First-principles data

Q: What does PBEsol give for CsCl-type LaZn (Pm-3m)?
A: The electronic DOS in a window of about ±0.2 eV centered on the Fermi energy is 1.004 states/eV per atom and the Fermi-surface average of vF is 4.294 10⁵ m/s.

Task: estimate the LDA result for TaNi (P4/nmm, #129) (at 7.5 GPa).
Answer: electronic DOS in a window of about ±0.2 eV centered on the Fermi energy 0.551 states/eV per atom and Fermi-surface average of vF 4.507 10⁵ m/s

Task: estimate the PBEsol result for CrTiCN (P4/mmm, #123) (-3% uniaxial strain along [100]) (remark: not the ground state).
Answer: electronic DOS in a window of about ±0.2 eV centered on the Fermi energy 0.689 states/eV per atom, Fermi-surface average of vF 3.166 10⁵ m/s, spin polarization P close to the Fermi level 48.72 % and highest spin magnetic moment among all atomic sites 1.542 μB

Q: What does PBEsol give for TaW2Mo2 (C2/m, #12)?
A: The electronic DOS in a window of about ±0.2 eV centered on the Fermi energy is 0.437 states/eV per atom.

Q: What does r²SCAN give for RuCu2Al3 (Fmm2, #42)?
A: The electronic DOS in a window of about ±0.2 eV centered on the Fermi energy is 0.423 states/eV per atom.

Q: What does PBE give for TiNiSi4 (R-3m) (+0.5% uniaxial strain along [11-20])?
A: The electronic DOS in a window of about ±0.2 eV centered on the Fermi energy is 0.344 states/eV per atom.

Task: estimate the SCAN result for HfZrTiN3 (P3m1, #156).
Answer: electronic DOS in a window of about ±0.2 eV centered on the Fermi energy 0.342 states/eV per atom

Q: What does r²SCAN give for MoReS4 (P-6m2, #187)?
A: The electronic DOS in a window of about ±0.2 eV centered on the Fermi energy is 0.563 states/eV per atom.

Task: estimate the PW91 result for cubic V3Si (+1% biaxial strain in the (001) plane).
Answer: electronic DOS in a window of about ±0.2 eV centered on the Fermi energy 1.484 states/eV per atom

Task: estimate the r²SCAN result for AgZn (R-3m).
Answer: electronic DOS in a window of about ±0.2 eV centered on the Fermi energy 0.277 states/eV per atom

Q: What does revTPSS give for WMoN2 (Pmm2) (+1% biaxial strain in the (010) plane)?
A: The electronic DOS in a window of about ±0.2 eV centered on the Fermi energy is 0.529 states/eV per atom, the Fermi-surface average of vF is 5.465 10⁵ m/s, the E_strain is 3.743 meV/atom and the half-trace of the in-plane stress tensor (compression negative) is 5.987 GPa.

Task: estimate the PBE+D3(BJ) result for MoNbSe4 (P-6m2, #187).
Answer: electronic DOS in a window of about ±0.2 eV centered on the Fermi energy 0.466 states/eV per atom

Q: What does PBEsol give for RhHgPb4 (I422, #97) (-0.75% uniaxial strain along [100])?
A: The electronic DOS in a window of about ±0.2 eV centered on the Fermi energy is 0.580 states/eV per atom.

Task: estimate the PBEsol result for ZrTaCSi (R3m).
Answer: electronic DOS in a window of about ±0.2 eV centered on the Fermi energy 0.616 states/eV per atom and Fermi-surface average of vF 4.211 10⁵ m/s

Task: estimate the PBE+D2 result for Ag2CoGeO4 (P-3m1) (+2% biaxial strain in the (10-10) plane).
Answer: electronic DOS in a window of about ±0.2 eV centered on the Fermi energy 0.332 states/eV per atom

Task: estimate the PBEsol result for TiHfCN (R-3m).
Answer: electronic DOS in a window of about ±0.2 eV centered on the Fermi energy 0.314 states/eV per atom